Simulation summary

Calculations on ScSbS3 (Pnma) with a fit to the RPA's screening (on r2SCAN's bands) yield an inverse screening length of 1.26 Å⁻¹.